Computed values

HSE gives intermetallic YNi4Sn (space group Cmmm, orthorhombic) a cell volume per atom of 15.0 A^3/atom.
PET-OMat-S (machine-learned potential) gives InGa2B2As5 (space group R3m) (remark: without LO-TO splitting) a highest optical phonon frequency at Γ of 612 cm⁻¹.
r²SCAN gives Ni2P (dinickel phosphide) (space group Fm-3m, cubic) a N(E) within ~0.2 eV of EF of 0.780 states/eV per atom, an average Fermi velocity of 4.713 10⁵ m/s, a Hill shear modulus of 64.83 GPa, a VRH Young's modulus of 175.4 GPa, a c11 of 253.3 GPa and a c12 of 170.9 GPa.
rVV10 gives GdAuSTe (space group R-3m, rhombohedral) a N(E) within ~0.2 eV of EF of 2.072 states/eV per atom, a spin polarization near EF of -97.92 %, a Hill shear modulus of 8.53 GPa, a VRH Young's modulus of 24.04 GPa, a c11 of 78.46 GPa and a c12 of 62.87 GPa.
GGA-PBEsol predicts that WMoN (tungsten molybdenum nitride) (space group C2/m, monoclinic) has a formation energy from the elements of -0.31 eV/atom.
SevenNet-0 (machine-learned potential) gives NaRuF6 (sodium ruthenium fluoride) (space group P312, trigonal) a Hill shear modulus of 6.92 GPa, a VRH Young's modulus of 17.72 GPa, a c11 of 19.24 GPa, a c12 of 8.03 GPa, a c13 of 10.36 GPa and a c33 of 28.37 GPa.
DD-r²SCANH+SOC gives ordered ZnS0.4Se0.2Te0.4 (space group Cm, monoclinic) (-2% isotropic strain within the (001) plane) a calculated band gap Eg of 2.23 eV.
GGA-PBEsol predicts that MoAl3Cu2 (space group P4/mmm) has a bulk modulus B0 of 145 GPa.
r²SCAN gives ordered NaCd0.5Zn1.5Al0.5Ga0.5Se4 (space group P1, triclinic) a formation energy from the elements of -0.94 eV/atom.
GGA-PBEsol gives BaPdGe3 (barium palladium germanide) (space group I4mm, tetragonal) a cell volume per atom of 21.1 A^3/atom.
N12 predicts that intermetallic Pd2CuSn4 (space group R-3m, rhombohedral) (+1.6% isotropic strain within the (10-10) plane) has a cell volume per atom of 20.8 A^3/atom.
HSE predicts that Hf2AlC (hafnium aluminum carbide) (space group R-3m, rhombohedral) has a bulk modulus B0 of 139 GPa.